First-principles data

Ru4Ni3PtAl8 [I4/mmm] | r2SCAN-L (remark: doubtful: it includes the strain energy of another functional's geometry) | mixing energy relative to RuPtAl2 and RuNiAl2 in the P4/mmm structure: -0.855 meV atom⁻¹